First-principles data

PET-OMat-S (machine-learned potential) run on hexagonal CdHfRb₂S₄ in #187 finished: formation energy = -0.89 eV/atom
DFT-PBEsol run on orthorhombic Hf₂O₆SnSr in #38 (remark: doubtful: it includes the strain energy of another functional's geometry) finished: formation energy = -2.94 eV/atom
DFT (r2SCAN) run on trigonal CN₂NbZr₂ in #156 finished: formation energy = -1.49 eV/atom
DFT-PBEsol run on monoclinic F₃La₂N₃Sc₂ in #6 finished: formation energy = -2.53 eV/atom
DFT-PBEsol run on monoclinic Sb₂Se₃ in #12 (remark: doubtful: it includes the strain energy of another functional's geometry) finished: formation energy = -0.22 eV/atom [measured: Sb2Se3 (Pnma): formation enthalpy -0.26678 eV/atom (298.15 K)]
revPBE+D3(BJ) run on trigonal Li₂MgO₈P₂Sr in #147 (remark: doubtful: it includes the strain energy of another functional's geometry) finished: formation energy = -2.60 eV/atom
PBE+D3(BJ) run on orthorhombic MoSe₈TaW₂ in #25 finished: formation energy = -0.64 eV/atom
PET-OMAD-S (machine-learned potential) run on BN in F-43m (remark: doubtful: it includes the strain energy of another functional's geometry) finished: formation energy = -1.39 eV/atom [measured: formation enthalpy -266.8 kJ/mol (cubic (c-BN), 298 K, fluorine combustion calorimetry)]
DFT (r2SCAN) run on monoclinic Mg₄S₂SeTe in #8 finished: formation energy = -1.42 eV/atom
MACE-MPA-0 (machine-learned potential) run on tetragonal AgAl₉CuIr in #99 finished: formation energy = -0.15 eV/atom
PBE+U run on tetragonal Mn₂O₇Re₂ in #141 finished: formation energy = -1.89 eV/atom
DFT (LDA) run on hexagonal Cr₃Te₃Tl in #176 finished: formation energy = -0.17 eV/atom